| Compound | Symmetry | System | Method | Remark | r2SCAN dissociative adsorption energy of NH$_{3}$ (adjacent fragments) [eV] |
|---|---|---|---|---|---|
| Y$_{2}$Mg$_{2}$Si$_{2}$Te | P6$_{3}$/mmc, hexagonal | (0001)-oriented surface | r2SCAN meta-GGA | on (0001), N next to Mg, H to Si | 0.21 |
| CaMgGe | Pnma, orthorhombic | (101)-oriented surface | r2SCAN meta-GGA | on (101), N next to Ca and Mg, H to Ca and Ge | -1.62 |
| Hf$_{5}$TiC$_{6}$ | C2/m, monoclinic | (131)-oriented surface | r2SCAN meta-GGA | on (131), N next to Hf, H to C | -0.56 |
| K$_{5}$Tl$_{3}$O | Immm, orthorhombic | (100)-oriented surface | r2SCAN meta-GGA | on (100), N next to K, H to O | -1.02 |
| La4SnBiON | Pmn21 | (120) surface | r2SCAN meta-GGA | on (120), N next to La, H to N | -1.10 |
| Nb$_{4}$N$_{5}$ | I4/m, tetragonal | (001)-oriented surface | r2SCAN meta-GGA | on (001), N next to Nb, H to N | -0.57 |
| UHf$_{3}$C$_{4}$ | Pmmm, orthorhombic | (201)-oriented surface | r2SCAN meta-GGA | on (201), N next to U, H to C | -0.74 |
| La$_{4}$Sn$_{2}$NF | Pmn2$_{1}$, orthorhombic | (120)-oriented surface | r2SCAN meta-GGA | on (120), N next to La, H to N | -1.10 |